Calculated properties

We ran HSE06 on Au in an interstitial position in 4H-silicon carbide (P63mc) (4H polytype, charge 0, spin 1/2, about C1 symmetry, nucleus: C with 4 Si at 1.83 to 1.90 Å, 1.83 Å from the atom with the most spin) (remark: this charge is never the stable one) and found that its isotropic HFCC for ¹³C is 30.8 MHz, its anisotropic ¹³C HFC A_aniso (A∥ = A_iso + 2A_aniso) is 4.23 MHz, its Voronoi spin population of the atom is 0.045 electrons, its s-projected spin magnetization within the atom's PAW sphere is 0.005 electrons and its p-projected spin magnetization within the atom's PAW sphere is 0.018 electrons. When Zn on C's site in C (Fd-3m) (charge +1, spin 3/2, about Td symmetry, nucleus: C with 3 C at 1.50 Å and 1 Zn at 1.82 Å, with the most spin, mean of 4 alike) is calculated with r2SCAN on HSE06 geometries (remark: in a test radical the isotropic part was over 25% off the all-electron value), the isotropic HFCC for ¹³C is 22.5 MHz and the anisotropic ¹³C HFC A_aniso (A∥ = A_iso + 2A_aniso) is 15.1 MHz.